{"compound": "orthorhombic Pt₅Cu₂Ga", "space_group": "Pbam", "method": "DFT-PBEsol", "ΔH_f [eV per atom]": -0.29}
{"compound": "YRu4As2P10", "space_group": "P1", "method": "DFT-r2SCAN", "ΔH_f [eV per atom]": -0.67}